Computed values

| Compound | Space group | Case | Method | Calculated band gap [eV] |
|---|---|---|---|---|
| C$_3$H$_7$PO$_2$ | P$\bar{1}$ | at 4 GPa | DD-PBE0 | 6.64 |
| MgTiRh$_4$Zn$_2$ | P4/mmm | P4/mmm configuration, 33% heteroatomic pairs | r2SCAN meta-GGA | 0.00 |
| Cu$_2$Ga$_4$AsPSe$_4$ | C222 | in the Cu$_2$Al$_4$AsPSe$_4$ lattice | r2SCAN meta-GGA | 0.39 |
| C$_6$H$_8$O$_4$ | P1 | - | r2SCAN+D3(BJ) | 3.52 |
| Ta8In | I4/mmm | - | r2SCAN+SOC | 0.00 |
| Nb$_4$Ga$_2$GeC | P$\bar{3}$m1 | - | DFT (PBEsol) | 0.00 |
| MnPd5As | P4/mmm | spins parallel | DFT (PBEsol) | 0.00 |
| TiPt$_2$Se$_6$ | C2/m | - | rev-vdW-DF2 | 0.00 |